Computed values

TiN(001) on B-ended Ta2B(001) (CuAl2 structure) was studied in r2SCAN+rVV10, where its interfacial cleavage energy equals 2.85 J m-2, its effective work of adhesion min(W_sep, 2γ_metal) equals 2.85 J m-2 and its interfacial separation equals 2.27 Å.